DFT results

Crystal & Space group & Theory & DOS near E$_F$ (about ±0.2 eV) [states/eV per atom] \\
\hline
Hf$_5$Au & C2/m & hybrid DFT (HSE06) & 0.904 \\